Calculated properties

Within DFT (r2SCAN), KBe2BO3Cl2 [R32] is found to have a m_e* of 0.49 m_0.

HgZn4Te5 [R3m] was studied in DFT (r2SCAN), where its a-axis length equals 4.382 Å, its c lattice constant equals 53.90 Å, its calculated density equals 6.115 g/cm3, its mean nearest-neighbour distance equals 2.662 Å, its shortest Te nearest-neighbour distance equals 2.638 Å and its maximum first-shell Te–neighbour separation r_max equals 2.806 Å.

Within rVV10, ZrPt4Se8Te2 [P3m1] (remark: without LO-TO splitting) is found to have a highest optical phonon frequency at Γ of 231 cm⁻¹.

Within PET-OMAD-S (machine-learned potential), Ta6V2Pd [Immm] is found to have a formation enthalpy of -0.06 eV/atom.